First-principles data

formula  symmetry  case  method  remark  result
LiUO3(11-20) surface  #161  thickness t = 5.4 Å  DFT-PBEsol  -  electron affinity (EA) 3.21 eV
SrTa2O6  Pnma  Ba substituting for Sr, 1 in 4  DFT-r2SCAN  -  unit-cell parameter a 11.01 angstrom; unit-cell parameter b 7.680 angstrom; c-axis lattice parameter 5.709 angstrom; mean dopant-site bond length (CN = 8) 2.707 angstrom; relative change in volume per atom 1.753 %
L12 Fe3Pt  Pm-3m  In substituting for Pt, 1 in 8  DFT-PBEsol  -  unit-cell parameter a 3.679 angstrom; mean dopant-site bond length (CN = 12) 2.637 angstrom; relative change in volume per atom 0.498 %
Ge2Bi2Se5  #164  nanosheet, 1-layer  rSCAN  -  electron affinity (EA) 4.79 eV
CaZnGe(11-20) surface  #194  thickness t = 8.5 Å  DFT-HSE06  -  IP 3.75 eV
MoSi2-type Au2Al  I4/mmm  (101) surface, 12.4 Å film  DFT-PBEsol  -  E_surf 1.38 J m-2
Zr2CuP  #38  Ag substitutional on Cu, substituted fraction x = 1/7  DFT-PBEsol  doubtful: it relaxed to a cell whose proportions differ from the given one's by over 8%  energy of substitution 1.04 eV
U2Pt2In(100) surface  #127  thickness t = 3.8 Å  DFT-r2SCAN  not the ground state  work function Φ 3.42 eV
Pt5ZnAs  #123  P substitutional on As, substituted fraction x = 1/4  r²SCAN+rVV10  -  density of states within about 0.4 eV of the Fermi energy 0.423 states/eV per atom
ordered CaPd2Sn0.5Si1.5  #115  -  DFT-PBEsol  -  density of states within about 0.4 eV of the Fermi energy 0.472 states/eV per atom
BaAl2Te4(101) surface  #125  thickness t = 13.1 Å  DFT-r2SCAN  -  E_surf 0.47 J m-2
MgB(11-20) surface  #166  thickness t = 7.8 Å  DFT (LDA)  -  work function Φ 4.15 eV
Au5Cu4Ge(110) surface  #123  thickness t = 8.8 Å  BEEF-vdW  -  work function Φ 5.07 eV
SrCu3Ge2(100) surface  #12  thickness t = 14.2 Å  BEEF-vdW  -  density of states within about 0.2 eV of the Fermi energy 0.327 states/eV per atom
BaPdNiGa  R3m  (11-20) surface, 4.3 Å film  vdW-DF-cx  doubtful: it includes the strain energy of another functional's geometry  E_surf 1.11 J m-2
C2N2H5Cl  Cmc21  sheet, 2 layers  r²SCAN+D3(BJ)  doubtful  electron affinity (EA) 2.83 eV